monoclinic INZr (space group C2/c, monoclinic)
functional: derived from perturbation theory for the dielectric response (r²SCAN)
largest principal Born charge of Zr: 6.67 e
largest principal refractive index: 2.60